First-principles data

GeTeS (space group P21/c) | r2SCAN+rVV10 | Eb (hydrogenic acceptor) 81.2 meV | acceptor Bohr radius 8.6 Å | ionisation energy of a hydrogen-like donor 70.8 meV | effective donor Bohr radius aD 9.8 Å | ε_static (point-charge screening) 10.2